DFT results

crystal  symmetry  method  result
Ba3Y3ScTe8  R-3m  r2SCAN+rVV10  N_5d(EF) of Ba in states/(eV·Ba atom) 0.43; N_4d(EF) of Y in states/(eV·Y atom) 0.74; N_3d(EF) of Sc in states/(eV·Sc atom) 0.87; N_5s(EF) of Te in states/(eV·Te atom) 0.002; N_5p(EF) of Te in states/(eV·Te atom) 0.046
Nb2BC  Cmcm  r²SCAN  N_4d(EF) of Nb in states/(eV·Nb atom) 0.55; N_2p(EF) of B in states/(eV·B atom) 0.066; N_2p(EF) of C in states/(eV·C atom) 0.13